{"formula": "Ge3Si3N8", "sg": "Pm", "case": "O substituting for N (site 3 of 8), 1 in 16", "xc": "DFT-PBEsol", "substitution energy [eV]": 0.54}
{"formula": "GeSb2S4", "sg": "R3m", "case": "Mg substituting for Sb (site 1 of 2), 1 in 8", "xc": "DFT (LDA)", "substitution energy [eV]": -2.46}
{"formula": "In2GaAlSb4", "sg": "P1", "case": "Ge substituting for Ga, 1 in 4", "xc": "DFT-PBE", "remark": "doubtful", "substitution energy [eV]": 0.87}
{"formula": "trigonal ordered Ta0.5Nb0.5S0.5Se1.5", "sg": "P3m1", "case": "bismuth at the selenium position (site 2 of 6), site fraction 1/18", "xc": "MACE-MPA-0 (machine-learned potential)", "remark": "doubtful: it includes the strain energy of another functional's geometry", "substitution energy [eV]": 1.48}
{"formula": "tetragonal LaOH", "sg": "P4/nmm", "case": "nitrogen at the oxygen position, site fraction 1/8", "xc": "SevenNet-l3i5 (machine-learned potential)", "substitution energy [eV]": 4.52}
{"formula": "tetragonal LiFeP", "sg": "P4/nmm", "case": "copper at the iron position, site fraction 1/8", "xc": "r2SCAN+rVV10", "remark": "doubtful: it includes the strain energy of another functional's geometry", "substitution energy [eV]": 0.20}
{"formula": "1T-TiSe2", "case": "indium at the titanium position, site fraction 1/9", "xc": "rVV10", "substitution energy [eV]": 2.98}
{"formula": "Pb3S2Se", "sg": "I4/mmm", "case": "Cl substituting for S, 1 in 10", "xc": "DFT-PBEsol", "substitution energy [eV]": -0.28}
{"formula": "MgZnSn2O6", "sg": "R3", "case": "Sb substituting for Sn (site 2 of 2), 1 in 8", "xc": "RPBE", "remark": "doubtful: it includes the strain energy of another functional's geometry", "substitution energy [eV]": 1.68}
{"formula": "trigonal Te", "sg": "P3121", "case": "bismuth at a substitutional site, site fraction 1/27", "xc": "MACE-MPA-0 (machine-learned potential)", "remark": "doubtful: this method may have relaxed the cell to another structure than the given one", "substitution energy [eV]": -0.37}
{"formula": "monoclinic ordered Ge0.7Si0.3", "sg": "Cm", "case": "gallium at the silicon position (site 2 of 3), site fraction 1/9", "xc": "DFT-PBE", "substitution energy [eV]": 0.24}
{"formula": "rhombohedral Au2In3Sb", "sg": "R3m", "case": "silver at the gold position (next to 5 In and 3 Sb), site fraction 1/8", "xc": "DFT-PBEsol", "substitution energy [eV]": 0.50}
{"formula": "monoclinic B3Al4NAs6", "sg": "Cm", "case": "indium at the boron position (site 1 of 3), site fraction 1/9", "xc": "PET-OMAD-S (machine-learned potential)", "substitution energy [eV]": -0.60}
{"formula": "monoclinic TiSnSe4", "sg": "P2/m", "case": "gallium at the tin position, site fraction 1/4", "xc": "PET-OMat-S (machine-learned potential)", "remark": "doubtful: it includes the strain energy of another functional's geometry", "substitution energy [eV]": 0.23}
{"formula": "In3GaGeTe5", "sg": "C2", "case": "P substituting for Te (site 5 of 5), 1 in 15", "xc": "DFT-PBEsol", "substitution energy [eV]": 0.55}
{"formula": "trigonal YScGaN3", "sg": "P3m1", "case": "cadmium at the scandium position, site fraction 1/4", "xc": "DFT (LDA)", "remark": "doubtful: it includes the strain energy of another functional's geometry", "substitution energy [eV]": 6.27}
{"formula": "hexagonal Na3P", "sg": "P63/mmc", "case": "germanium at the phosphorus position, site fraction 1/6", "xc": "RPBE", "substitution energy [eV]": 1.63}
{"formula": "β-PdCu", "case": "cobalt at the copper position, site fraction 1/16", "xc": "DFT-PBEsol", "substitution energy [eV]": 0.55}
{"formula": "cubic ordered Zr0.75Ti0.25C", "sg": "Pm-3m", "case": "chlorine at the carbon position (next to 6 Zr), site fraction 1/16", "xc": "DFT-r2SCAN", "substitution energy [eV]": 0.45}
{"formula": "LaIrGe", "sg": "I41md", "case": "Cd substituting for Ir, 1 in 10", "xc": "MACE-MPA-0 (machine-learned potential)", "substitution energy [eV]": 0.92}
{"formula": "alpha-ThSi2-type LaSi2", "case": "hafnium at the lanthanum position, site fraction 1/10", "xc": "DFT-PBE", "substitution energy [eV]": 2.20}
{"formula": "tetragonal ordered AlP0.5Sb0.5", "sg": "P-4m2", "case": "silicon at the antimony position, site fraction 1/8", "xc": "r2SCAN+SOC", "remark": "doubtful: it includes the strain energy of another functional's geometry", "substitution energy [eV]": 1.28}
{"formula": "trigonal Ge5Si", "sg": "P3m1", "case": "boron at the silicon position (site 2 of 2), site fraction 1/6", "xc": "DFT (LDA)", "remark": "doubtful: it includes the strain energy of another functional's geometry", "substitution energy [eV]": 0.84}
{"formula": "chalcopyrite LiGaTe2", "case": "cadmium at the gallium position, site fraction 1/10", "xc": "DFT-PBEsol", "substitution energy [eV]": 0.93}